Simulation summary

Calculations on the (010) surface of Ge3SSeTe [Cm] (5.9 Å film) with DFT-LDA yield an electron affinity (EA) of 4.33 eV.
With GAM, we obtain for a freestanding sheet of YZnPS an electron affinity (EA) of 4.57 eV.
Calculations on a (110) film of TaOsSb (about 13 Å thick (on the ordered crystal's own axes)) with hybrid DFT (HSE06) yield an electron affinity (EA) of 4.10 eV.
With hybrid DFT (HSE06), we obtain for a (100) film of Rb2NiSb2 (about 7 Å thick (on the ordered crystal's own axes), with As for the outermost Sb) an electron affinity (EA) of 1.00 eV.